Computed values

Crystal, Functional, Remark, Segregation energy relative to the most stable site in bulk Ru (negative = favourable) [eV]
Si diffusion along the Σ13 (31-40)[0001] symmetric tilt grain boundary in hcp Ru, r2SCAN, this method missed its lab check, -1.45